DFT results

Compound  Space group  System  Theory  Remark  Substitutional energy [eV]
Zr3CN2  P-6m2  O substituting for N (site 1 of 2), 1 in 12  BEEF-vdW  doubtful: it includes the strain energy of another functional's geometry  -2.1
ZrSi2  C2/c  V substituting for Zr, 1 in 10  PET-OMAD-S (machine-learned potential)  -  1.6
scheelite scandium vanadate  -  Nb_Sc center, on 1 of 8 sublattice sites  PBEsol  -  2.9
wurtzite-derived Mg2PN3  -  Ir_Mg center, on 1 of 12 sublattice sites  r2SCAN  -  5.7
Zn2Au2LaBa  P-3m1  Al_Zn center, on 1 of 8 sublattice sites  r2SCAN  -  0.0
geikielite (magnesium metatitanate)  -  Au_Mg center, on 1 of 8 sublattice sites  r²SCAN+D3(BJ)  -  8.1
Cr2La2C3  C2/m  Fe_Cr center, on 1 of 8 sublattice sites  mBEEF  doubtful: it includes the strain energy of another functional's geometry  0.1
hcp nickel  -  Al_Ni center, on 1 of 36 sublattice sites  r²SCAN+rVV10  doubtful  -1.5
Cr3Si-type trimolybdenum silicide  -  Fe_Si center, on 1 of 8 sublattice sites  r2SCAN  -  1.6
Hf3Si2  P4/mbm  Au substituting for Si, 1 in 12  PBEsol  -  1.4
Sn3Ti2S6Se4  P3m1  As_Se center (site 1 of 4), on 1 of 12 sublattice sites  PET-OMat-S+D3(BJ) (machine-learned potential)  -  1.4
Cu2Ni5La5  C2/m  Y_La center (11-fold site), on 1 of 15 sublattice sites  LDA  doubtful: it includes the strain energy of another functional's geometry  -0.3
Cr3Ge  Pm-3n  Ni_Cr center, on 1 of 24 sublattice sites  HSE06  -  0.0
Zr5BSn3  P63/mcm  In substituting for Sn, 1 in 12  PBEsol  -  0.9
ZrPtSe2Te2  P3m1  As substituting for Se (next to 3 Zr), 1 in 8  LDA  doubtful: it includes the strain energy of another functional's geometry  1.1
Ga7P3Sb4  Cm  Cd_Ga center (site 1 of 7), on 1 of 21 sublattice sites  PET-OMAD-S (machine-learned potential)  -  0.8